Simulation summary

Compound & Symmetry & Functional & Lowest ω$_{opt}$(Γ) (< 0 if imaginary) [cm-1] \\
\hline
silver dicyanamide & Cmcm & r2SCAN+D3(BJ) & 13.38 \\